Simulation summary

r2SCAN+rVV10 gives a loss peak (mostly the Si-O stretch of O bonded to Hf and Si; the lower in wavenumber of 2 such) in the infrared difference spectrum (after less before, reacting groups only, field normal to the surface, 20 cm-1 line width) of the step (O)2HfCl2* + H2O → (O)2HfCl(OH)* + HCl (earlier: HfCl4 binds at O-H and loses Cl as HCl, then the grafted group loses Cl as HCl to another O-H) on amorphous SiO₂ surface model (OH coverage = 4.1 nm⁻²) (1.5 nm² cell) (remark: such values missed their lab check in r2SCAN+rVV10; one small patch, and a learned potential made the glass; the product may have lower forms) a vibrational frequency in the harmonic approximation of 1009 cm^-1. r2SCAN+rVV10 gives a gain peak (mostly the antisymmetric Si-N stretch of N bonded to Hf and two Si) in the infrared difference spectrum (after less before, reacting groups only, field normal to the surface, 20 cm-1 line width) of the step N-H* + N-Hf(NH2)3* → (N)2Hf(NH2)2* + NH3 (earlier: HfCl4 binds at N-H and loses Cl as HCl, then NH3 replaces the grafted group's Cl with NH2, releasing HCl (three times)) on NH₂/NH-terminated β-Si₃N₄(0001) (6.0 NH₂ nm⁻², 6.0 NH nm⁻²) (1.5 nm² cell) (remark: such values missed their lab check in r2SCAN+rVV10; the product may have lower forms) a vibrational frequency in the harmonic approximation of 1128 cm^-1. GGA-PBEsol predicts that the band of the symmetric Hf-N stretch of N bonded to two C and Hf (mixed with the rock of CH3 bonded to N; symmetric N-C stretch of CH3 bonded to N; one mode per cell) at the reacting site after the step Ge-H* + Hf(NMe2)4 → Ge-Hf(NMe2)3* + HNMe2 on Ge(111), with one H on each top Ge atom (1.2 nm² cell) (remark: the product may have lower forms) has a vibrational frequency in the harmonic approximation of 522 cm^-1. GGA-PBEsol predicts that the band of the bend of OH bonded to Ga (one mode per cell) at the reacting site after the step O-SiH2(NHtBu)* + H2O → O-SiH2(OH)* + tBuNH2 (earlier: SiH2(NHtBu)2 binds at O-H and loses NHtBu as tBuNH2) on amorphous InGaZnO₄ surface model (OH coverage = 6.9 nm⁻²) (1.2 nm² cell) (remark: such values missed their lab check in r2SCAN+rVV10; one small patch, and a learned potential made the glass; the product may have lower forms) has a vibrational frequency in the harmonic approximation of 840 cm^-1.